HSE06 predicts that Au replacing Pd (next to 8 Pd and 4 Sc) in LaScPd₆ (P4/mmm) (1 in 24) (remark: doubtful: it includes the strain energy of another functional's geometry) has an energy of substitution of 0.00 eV.

MACE-MPA-0 (machine-learned potential) gives Ta substituting for Nb (next to 8 Mo and 6 Nb) in Nb4Mo5 (P-3m1) (1 in 16) an energy of substitution of -0.16 eV.

r²SCAN+rVV10 predicts that O replacing N (site 3 of 4) in Ta₃W₃C₂N₄ (P3m1) (1 in 16) has an energy of substitution of 0.16 eV.

HSE06 gives Sn replacing Ga in PdGa (P2₁3) (1 in 16) an energy of substitution of 0.34 eV.

r²SCAN+D3(BJ) gives Te replacing Se (site 2 of 3) in Cd₂Zn₄S₃Se₃ (Pmm2) (1 in 6) an energy of substitution of 0.74 eV.

optB88-vdW gives Cd substituting for Pt in NbPt2 (Immm) (1 in 18) (remark: doubtful: it includes the strain energy of another functional's geometry) an energy of substitution of 1.21 eV.

r²SCAN gives Cu substituting for Ni (12-fold site) in ZrNi12 (C2/m) (1 in 24) an energy of substitution of 0.14 eV.

PBEsol predicts that Pd replacing Ca in powellite (CaMoO₄) (1 in 4) has an energy of substitution of 8.50 eV.

BEEF-vdW predicts that Ag replacing Ru in Ru₂B₃ (P6₃/mmc) (1 in 16) has an energy of substitution of 4.36 eV.

PBEsol gives Cu substituting for Fe (site 2 of 3) in Fe3Pt4Ni (Pmma) (1 in 12) an energy of substitution of 0.12 eV.

vdW-DF3-opt1 predicts that Si replacing P (site 1 of 6) in ordered In₀.₅Al₀.₅P (Pm) (1 in 12) (remark: doubtful) has an energy of substitution of 1.87 eV.

r²SCAN+SOC gives As replacing Sb in YGa₂Sb (P4/mmm) (1 in 8) an energy of substitution of -0.17 eV.

HSE06 gives Ir replacing Hf (10-fold site) in Hf₃Te₂ (I4/mmm) (1 in 15) (remark: doubtful: it includes the strain energy of another functional's geometry) an energy of substitution of 0.27 eV.

PBEsol gives H replacing O in HfGeO₄ (I4₁/a) (1 in 16) an energy of substitution of 5.05 eV.

SG4 predicts that Hf replacing Zr (8-fold site) in Zr₅Pb₃ (P6₃/mcm) (1 in 20) (remark: doubtful: it includes the strain energy of another functional's geometry) has an energy of substitution of 0.32 eV.

r²SCAN+rVV10 predicts that Cu replacing Ti in Ti₃Sn (Pm3̄m) (1 in 24) (remark: doubtful: it includes the strain energy of another functional's geometry) has an energy of substitution of 0.48 eV.